Computed values

LAK on r²SCAN geometries predicts that an O atom (bonded to 3 In and 1 Zn; 2.98 Å from the defect) at interstitial H (charge +1; as a hydroxyl; nearest metals Zn at 2.6 Å, Zn at 2.6 Å, Zn at 2.7 Å, In at 2.9 Å and Ga at 3.1 Å) in melt-quenched amorphous InGaZnO₄ (quench rate 270 K/ps) (remark: such values missed their lab check; a learned potential made the glass) has a ¹⁷O quadrupolar coupling constant C_Q of -2.71 MHz.